According to r2SCAN+rVV10, the reaction [C4H9S]* + HfCpCl3 → Cl* + [C4H9S]Hf(C5H5)Cl2 (HfCpCl3 = trichloro(cyclopentadienyl)hafnium) at a full inhibitor layer of butanethiol (bound by BuSH + OH* → C4H9S* + H2O; 3.3 per nm²) on amorphous HfO2 with 6.7 OH per nm² (1.19 nm² cell) (remark: not checked against measurements; from a constrained structure, not a true saddle; one patch of a glass that a learned potential made; the constraint may raise the top; the products lie above the transition state) has a saddle-point energy relative to the isolated reactants of -0.22 eV.